PBE0 gives a neutral missing oxygen atom in NbOBrI2 in C2, no. 5 (30 atoms per supercell) (remark: doubtful: differences from other cells or methods may come from unequal k-meshes, smearings or other settings) a maximum site-projected spin moment of 0.414 μB. HSE06 gives CsMg4As3 in P4/mmm, no. 123 a theoretical E_gap of 1.84 eV. r²SCAN+rVV10 gives the (001) surface of SrGeF6 in Fm-3m (12.6 Å film) an E_vac − E_CBM of 2.37 eV. MACE-MPA-0 (machine-learned potential) gives GaAl2As3(010) in Cmc2_1, no. 36 (10.4 Å thin film) a surface formation energy of 0.58 J/m2. HSE06 predicts that SrRuP(100) in P4/nmm, no. 129 (6.0 Å thin film) has a workfunction of 3.31 eV. HSE06 predicts that the (010) surface of TaNiGe in Pnma (3.7 Å film) has a workfunction of 4.50 eV. SevenNet-l3i5 (machine-learned potential) predicts that a ruthenium atom occupying an iron lattice site in FeCo2NiB4 in Pm, no. 6 (1-in-4 replacement) has a ΔE_sub of 0.70 eV. HSE06 gives a neutral Y-on-Al antisite (12-fold site) in YMn2Al5 in I4/mmm (32-atom cell, from the pure elements) (remark: doubtful: it includes the strain energy of another functional's geometry) an E_form of 1.38 eV.